Simulation summary

## Y2SbSe in R-3m
DFT-LDA results
elastic constant C13: 62.12 GPa
elastic constant C33: 118.6 GPa
elastic constant C44: 70.97 GPa
Poisson's ratio (Hill average): 0.256
longitudinal speed of sound in a polycrystal: 4.764 km/s
transverse speed of sound in a polycrystal: 2.730 km/s

## wolframite-type GaTaO4, -1.2% biaxial strain in the (001) plane
r2SCAN meta-GGA results
volume: 10.4 Å³ per atom

## Li4BaSb2 in #166
HSE06 hybrid DFT results
density: 3.949 g/cm³
mean distance to the nearest neighbour: 2.899 Å
lattice constant a: 4.755 Å
lattice constant c: 26.32 Å
mean distance from the Ba site to its 14 nearest neighbours: 3.703 Å

## PtSi2 in #225
DFT (PBEsol) results
density of states within about 0.2 eV of the Fermi level: 0.297 states/eV per atom
mean Fermi velocity: 6.537 10⁵ m/s

## AgBi3S6 in P-1
r2SCAN meta-GGA results
formation energy: -0.25 eV per atom

## Lu2S2Te in #164, on the lattice of La2S2Te
r2SCANh results
computed band gap: 2.49 eV

## InHCl in #139, at 2 GPa
G0W0+BSE results
binding energy of the lowest direct exciton: 0.472 eV
energy of the lowest bright exciton: 3.850 eV
refractive index at 589 nm with excitons: 2.341

## Mg2PbSnS4 in P2/m
r2SCAN meta-GGA results
volume: 21.7 Å³ per atom

## Li4Co in #87
HSE06 hybrid DFT results
remark: without LO-TO splitting
highest zone-center phonon frequency: 374 cm⁻¹

## Mg3HgS4 in #215
r2SCAN meta-GGA results
static dielectric constant: 8.5

## HfAuGa in #216, +3% biaxial strain in the (001) plane
r2SCAN meta-GGA results
volume: 20.5 Å³ per atom

## InGa2Sn in P4/mmm
DFT (PBEsol) results
formation energy: 0.04 eV per atom